Computed values

* Fe2 Ni1 Pt1 [P4/mmm]: WC (remark: doubtful: it includes the strain energy of another functional's geometry) energy of mixing from FePt and FeNi in the P4/mmm structure -16.32 meV/atom